Simulation summary

Q: What does optB88-vdW on rev-vdW-DF2 geometries give for an ordered monolayer of the thiol C4H10S (R-SH → RS* + ½ H2, R = butyl) on bare (100) surface of ZrN (coverage 3.18 molecules nm⁻², 1 per surface cell) (remark: not checked against measurements; noisy by about 0.05 eV)?
A: The work function of the surface without the monolayer is 2.70 eV.